formula; space group; theory; magnetic moment per atom [μB per atom]
CuTeSCl; P2_1/c; r2SCAN+rVV10; 0.00
Pd3Sb; Fm-3m; r2SCAN; 0.00
Na2Ti2As2O; I4/mmm; r2SCAN+rVV10; 0.00
Ru2PtBe; P4mm; PBEsol; 0.00
KInCl4; Pnna; r2SCAN; 0.00
BeSn2F6; C2; r2SCAN+rVV10; 0.00
NaAl2Ge2; P-3m1; r2SCAN; 0.00
KNbWO6; Cm; r2SCAN; 0.00
CuBeGaTe3; C2221; HSE06; 0.00
MgFe2B2; I4/mmm; PBEsol; 0.00
Na2Zn2AsP; P-6m2; r2SCAN+rVV10; 0.00
bismuth monotelluride (BiTe); P-3m1; PBEsol; 0.00